Simulation summary

Calculations on the C interstitial at the 61.9° Σ17 (1 -5 5)/(-7 -1 1) asymmetric GB of CaF2-type CoSi2 (position 76 in the MLIP stability order of 107 sites (most stable = 1), coverage of 0.99 solute atoms per nm²) with DFT (r2SCAN) (remark: not checked against measurements; may depend on the cell's size) yield an E_seg (vs. most stable site in bulk CoSi2, negative = bound) of 1.31 eV.